crystal & space group & system & theory & remark & result & measured \\
\hline
cubic HfBe & Pm-3m & (210) surface plane & r2SCAN+rVV10 & - & surface energy per unit area 2.87 J m⁻² & - \\
LiPt2 & P63/mmc & - & GGA-PBE & - & magnetic moment 0.00 Bohr magnetons per atom & - \\
LiIO3 & R-3 & (0001) surface & HSE06, with the vacuum from r2SCAN+rVV10 & - & ionization potential from the HSE06 hybrid functional 5.43 eV; depth of the HSE06 conduction band edge below the vacuum level at the most stable surface 0.77 eV & - \\
ZnIn2Ga2O7 & P63mc & - & r²SCAN & - & volume 11.6 Å³ per atom & - \\
YF3 & P63/m & - & r²SCAN & - & formation enthalpy -4.47 eV atom⁻¹ & YF3 (orthorhombic, Pnma): formation enthalpy -410.7 kcal/mol (298 K) \\
Y3SnC & Pm-3m & - & r2SCAN+rVV10 & - & volume 23.1 Å³ per atom & - \\
cubic Cs$_{2}$PbCl$_{6}$ & Fm-3m & (111) surface plane & band alignment in G0W0 (on r2SCAN's bands) & - & IP (G0W0) 8.71 eV; electron affinity χ of the lowest-energy surface from G_0W_0 5.12 eV & - \\
H|Si3|NC at +1.5% strain with 16×10¹² electrons per cm² & - & - & r²SCAN & - & electric-field-induced change in E$_{g}$ -45 meV; gate voltage 2.09 V; CET 1.71 nm & - \\
hexagonal LaAlSi & P-6m2 & - & r²SCAN & - & formation enthalpy -0.73 eV atom⁻¹ & - \\
double perovskite Ba$_{2}$ErSbO$_{6}$ & - & - & HSE & 4f levels left out & computed E$_{g}$ 5.81 eV & - \\
CdTe grown at 500 °C with anion share 0.4, incorporating 25% MgTe and 10^17.5 arsenic atoms per cm³ & - & - & r2SCAN & in holes, at the solubility limit & log10 of the doping limit in cm⁻³ 17.48 & - \\
GaAs grown in a hydrogen ambient (10^−4 bar, 800 °C, anion share 0.7) with Mg at a doping level of 10^17.05 cm⁻³ and given a post-growth anneal at 600 °C & - & - & r2SCAN & - & log10 of the hole concentration in cm⁻³ 17.03; log10 of the compensating charge concentration in cm⁻³ 13.42; supersaturation Δμ -0.879 eV & - \\